Simulation summary

Formula  System  Functional  Remark  Result
free-standing (100) slab of antipolar orthorhombic (Pbca) HfO₂ with 6 cation layers  each surface loses 1 O per 26 Å² cell and gains 2 Cl per O lost, hkl referred to a 10.0 × 5.2 × 5.0 Å cell  r2SCAN+rVV10  the same calculation in HSE06 missed its lab check; the k-mesh can miss a band edge  ionisation energy (from the bulk band edge, mean of both faces) 9.04 eV
freestanding Hf₀.₅Zr₀.₅O₂ membrane with (011) faces and 6 cation layers, derived from the polar oIII polymorph (Pca2_1)  P ∥ c, alternating Hf/Zr planes, 1 × (OH⁻ on the P+ face, H⁺ on the P− face) adsorbed per 37 Å²  r2SCAN+rVV10  the same calculation in HSE06 missed its lab check; sensitive to the arrangement of H; the k-mesh can miss a band edge  ionisation energy (from the bulk band edge, polarization's positive face) 7.29 eV; ionisation energy (from the bulk band edge, polarization's negative face) 6.19 eV
freestanding ZrO₂ membrane with (011) faces and 16 cation layers, derived from the polar oIII polymorph (Pca2_1)  bare slab, polar direction along c, face labels follow the polarization of the bulk-truncated structure  r2SCAN+rVV10  not checked against measurements; the film left that phase as it relaxed, and what it became depends on the search; the k-mesh can miss a band edge  ionisation energy (polarization's positive face) 6.17 eV; ionisation energy (polarization's negative face) 6.17 eV; electron affinity (polarization's positive face) 2.04 eV; electron affinity (polarization's negative face) 2.04 eV; computed band gap (counting any surface states) 4.1 eV
free-standing α-Al₂O₃(11-20) slab (corundum, R-3c) with 6 cation layers  indexing cell 4.8 Å × 4.8 Å × 13.0 Å, H₂O uptake of 1 per 36 Å² per side  r2SCAN+rVV10  not checked against measurements; sensitive to the arrangement of H; the k-mesh can miss a band edge  ionisation energy (mean of both faces) 6.50 eV; electron affinity (mean of both faces) 1.69 eV; computed band gap (counting any surface states) 4.8 eV
free-standing TiO₂ in the rutile structure (P42/mnm, (101) slab, thickness = 3 cation layers)  clean surface  r2SCAN+rVV10  the same calculation in HSE06 missed its lab check; the k-mesh can miss a band edge  ionisation energy (from the bulk band edge, mean of both faces) 6.88 eV
a free-standing (11-20) film of 10 cation layers cut from wurtzite (P63mc) GaN  with 1 HCl taken up on each face per 29 Å² cell  r2SCAN+rVV10  the same calculation in HSE06 missed its lab check; sensitive to the arrangement of H; the k-mesh can miss a band edge  ionisation energy (from the bulk band edge, mean of both faces) 7.19 eV
free-standing (11-20) film of 8 cation layers cut from hexagonal (P-3m1) La2O3  pristine surface, indexed using lattice parameters 3.9, 3.9 and 6.1 Å  HSE06 on r2SCAN+rVV10 geometries  not checked against measurements; the k-mesh can miss a band edge  ionisation energy (mean of both faces) 4.66 eV; electron affinity (mean of both faces) 0.86 eV; computed band gap (counting any surface states) 3.8 eV
free-standing (-201) nanosheet of β-Ga₂O₃ (C2/m) containing 6 layers of cations  indices based on a 12.2 × 3.0 × 5.8 Å unit cell, -2% in-plane biaxial strain, no adsorbates  one-shot HSE06 on r2SCAN+rVV10 orbitals and geometries  this method missed its lab check; the k-mesh can miss a band edge  ionisation energy (from the bulk band edge, mean of both faces) 9.22 eV
a free-standing (110) film of 4 cation layers cut from rutile (P42/mnm) SnO2  2×1 cell, with 2 × (O replaced by NH) on each face per 43 Å² cell  r2SCAN+rVV10  the same calculation in HSE06 missed its lab check; sensitive to the arrangement of H; the k-mesh can miss a band edge  ionisation energy (from the bulk band edge, mean of both faces) 6.65 eV